Q: What does HSE06 give for Ga on Si's site next to Ti on Si's site in 4H-SiC [P63mc] (4H polytype, charge 0, spin 1/2, on the hexagonal site of Si and the quasi-cubic site of Si, about Cs symmetry, nucleus: Si with 4 C at 1.85 to 1.90 Å, 1.85 Å from the atom with the most spin, mean of 2 alike) (remark: probably depends on the cell's size; the isotropic part lacks core polarization)?
A: The weakest principal silicon-29 hyperfine coupling is 13.3 MHz, the ²⁹Si A-tensor principal component of second-largest magnitude is 13.7 MHz and the largest-magnitude principal value of the ²⁹Si hyperfine tensor is 14.1 MHz.